According to r2SCAN, GeIrNi$_3$Si$_3$ [Pm] has a D(E) averaged from about 0.2 eV below to about 0.2 eV above E$_F$ of 0.258 states/eV per atom.
According to PW91, GeSiTiV [Pm] has a D(E) averaged from about 0.2 eV below to about 0.2 eV above E$_F$ of 0.659 states/eV per atom and a mean Fermi velocity ⟨v$_F$⟩ of 3.370 10⁵ m/s.
According to PBEsol, AgBiCuSn [Pmm2] has a D(E) averaged from about 0.2 eV below to about 0.2 eV above E$_F$ of 0.422 states/eV per atom.
According to PBE, Mg2AuCu3 [R-3m] (+1.5% biaxial strain in the (0001) plane, other dimensions held) has a D(E) averaged from about 0.2 eV below to about 0.2 eV above E$_F$ of 0.424 states/eV per atom, a strain energy per atom of 4.245 meV per atom and a mean biaxial stress (tension positive) of 2.964 GPa.
At the r2SCAN+rVV10 level, Zn2HfZrO6 [P4/mmm] (remark: doubtful) shows a D(E) averaged from about 0.2 eV below to about 0.2 eV above E$_F$ of 0.134 states/eV per atom.
At the PBE level, BGdRh$_3$ [Pm-3m] (-3.6% uniaxial strain along [001]) shows a D(E) averaged from about 0.2 eV below to about 0.2 eV above E$_F$ of 0.673 states/eV per atom, a spin polarization near the Fermi level of 0.98 % and a maximum local spin moment of 7.039 Bohr magnetons.
According to PW91, HfIn$_2$MnSi$_2$ [P-3m1] has a D(E) averaged from about 0.2 eV below to about 0.2 eV above E$_F$ of 0.654 states/eV per atom, a spin polarization near the Fermi level of -30.80 % and a maximum local spin moment of 3.325 Bohr magnetons.
At the LDA level, Zn2PF [P-6m2] shows a D(E) averaged from about 0.2 eV below to about 0.2 eV above E$_F$ of 0.102 states/eV per atom.
At the optB88-vdW level, RuSi$_2$ [Fm-3m] (on the lattice of CoSi2) shows a D(E) averaged from about 0.2 eV below to about 0.2 eV above E$_F$ of 0.618 states/eV per atom, a mean Fermi velocity ⟨v$_F$⟩ of 6.345 10⁵ m/s, a stiffness matrix element C11 of 299.0 GPa, a stiffness matrix element C12 of 339.5 GPa and a stiffness matrix element C44 of -58.20 GPa.
According to PBEsol, CuPtW$_2$ [Pmm2] has a D(E) averaged from about 0.2 eV below to about 0.2 eV above E$_F$ of 0.522 states/eV per atom and a mean Fermi velocity ⟨v$_F$⟩ of 4.037 10⁵ m/s.
At the TPSS level, Ba$_2$O$_6$RuTi [P4/mmm] (-1.5% biaxial strain in the (001) plane, other dimensions held) shows a D(E) averaged from about 0.2 eV below to about 0.2 eV above E$_F$ of 0.311 states/eV per atom and a spin polarization near the Fermi level of 23.11 %.
At the PBE level, Ag$_2$CdSn [P3m1] shows a D(E) averaged from about 0.2 eV below to about 0.2 eV above E$_F$ of 0.350 states/eV per atom and a mean Fermi velocity ⟨v$_F$⟩ of 8.900 10⁵ m/s.
At the PBE level, Ni2GaAs [Pmn21] shows a D(E) averaged from about 0.2 eV below to about 0.2 eV above E$_F$ of 0.392 states/eV per atom.
At the TPSS level, MoPt2-type Ni$_2$V shows a D(E) averaged from about 0.2 eV below to about 0.2 eV above E$_F$ of 0.892 states/eV per atom and a mean Fermi velocity ⟨v$_F$⟩ of 3.367 10⁵ m/s.
At the PBE level, O$_6$ScV$_2$Y [P-3m1] (spins ferromagnetic) shows a D(E) averaged from about 0.2 eV below to about 0.2 eV above E$_F$ of 0.319 states/eV per atom, a spin polarization near the Fermi level of 50.48 % and a maximum local spin moment of 1.484 Bohr magnetons.
According to r2SCAN, NiAs-type MoN [P63/mmc] has a D(E) averaged from about 0.2 eV below to about 0.2 eV above E$_F$ of 0.787 states/eV per atom.
According to PBE, CoCu [R-3m] has a D(E) averaged from about 0.2 eV below to about 0.2 eV above E$_F$ of 0.935 states/eV per atom, a mean Fermi velocity ⟨v$_F$⟩ of 3.524 10⁵ m/s, a spin polarization near the Fermi level of -64.34 % and a maximum local spin moment of 1.604 Bohr magnetons.
According to PBE, Hf3ZrCN3 [I4mm] has a D(E) averaged from about 0.2 eV below to about 0.2 eV above E$_F$ of 0.271 states/eV per atom.
At the PBE level, Mn [Im-3m] (remark: not the ground state) shows a D(E) averaged from about 0.2 eV below to about 0.2 eV above E$_F$ of 2.019 states/eV per atom, a mean Fermi velocity ⟨v$_F$⟩ of 2.611 10⁵ m/s, a spin polarization near the Fermi level of 55.61 %, a Hill shear modulus of 52.33 GPa, a Young's modulus (Voigt–Reuss–Hill average) of 146.6 GPa and a stiffness matrix element C11 of 254.8 GPa. Measurements on Mn (cubic) find a Young's modulus of 201 GPa. Measurements on Mn (α, cubic, I-43m) find a shear modulus of 78 GPa.
At the r2SCAN level, rock-salt LaS [Fm-3m] shows a D(E) averaged from about 0.2 eV below to about 0.2 eV above E$_F$ of 0.545 states/eV per atom and a mean Fermi velocity ⟨v$_F$⟩ of 7.351 10⁵ m/s.
At the WC level, Al$_2$IrLi [Fm-3m] shows a D(E) averaged from about 0.2 eV below to about 0.2 eV above E$_F$ of 0.388 states/eV per atom and a mean Fermi velocity ⟨v$_F$⟩ of 7.802 10⁵ m/s.
At the PBE level, orthorhombic NiSi [Pnma] shows a D(E) averaged from about 0.2 eV below to about 0.2 eV above E$_F$ of 0.266 states/eV per atom.
At the r2SCAN level, Si$_2$VZr [P2$_1$/m] shows a D(E) averaged from about 0.2 eV below to about 0.2 eV above E$_F$ of 0.549 states/eV per atom.
At the PBEsol level, Zr3TaC4 [R-3m] shows a D(E) averaged from about 0.2 eV below to about 0.2 eV above E$_F$ of 0.249 states/eV per atom.